compound; space group; system; theory; result; experimental value
ordered TiS1.25Te0.75; P3m1, #156; ε_[11-20] = +1.2%, uniaxial; r2SCAN+D3(BJ); "lattice constant a 3.524 Å; lattice constant c 24.84 Å; density 4.532 g/cm³; mean distance to the nearest neighbour 2.528 Å; shortest distance from Te to its first shell of neighbours 2.720 Å; longest distance from Te to its first shell of neighbours 2.785 Å"; -
Ga2O3; Pbcn, #60; ε_biax = +1% in the (100) plane; DD-r2SCANH; calculated smallest direct gap 5.362 eV; unstrained Ga2O3 (β, C2/m): smallest direct gap 4.9 eV (ARPES)
Ga3Al2As4Sb; R3m; -; DFT-LDA; volume 23.4 Å³ per atom; -
KNa2Au3SbAs; R3m, #160; -; DFT-LDA; volume 23.3 Å³ per atom; -